Simulation summary

Calculations on Y₁₀Sn₃Sb₃ in P6̄2m, hexagonal with r²SCAN yield a mean atomic volume of 28.1 A^3/atom. Calculations on AuPb3 in I-42m with r2SCAN+rVV10 yield a G-modulus of 13 GPa and an elastic modulus (E) of 36 GPa. Calculations on Na₂PtO₂ in Immm, orthorhombic (temperature: 300) with HSE06 yield a BTE-calculated κ_latt in the direction of easiest heat flow at 300 K (DFT-HSE06) of 48.13 W m-1 K-1, an orientation-averaged phonon thermal conductivity at 300 K excluding phonon-isotope scattering (BTE with the HSE06 hybrid functional) of 21.18 W m-1 K-1, a four-phonon scattering rate normalized to the total rate for heat-carrying phonons at 300 K (BTE at the HSE06 level) of 13.1 %, a phonon mean free path at which the normalized cumulative κL reaches 0.5 (BTE with HSE06, T = 300 K) of 56.1 nm, a 300 K lattice thermal conductivity (LTC) along a from the Peierls–Boltzmann equation using HSE06 of 48.13 W m-1 K-1 and a lattice thermal conductivity κb at 300 K from HSE06 BTE calculations of 8.30 W m-1 K-1. With r²SCAN, we obtain for PtTi3N2 in P63/mmc a bandwidth of hyperbolic dispersion of 0.00 eV, a CIELAB chroma C*ab of 2, a color coordinate L* of 79, a CIELAB red–green component of 2, a colour coordinate b* of -1 and a minimum plasma energy over polarizations of 3.30 eV.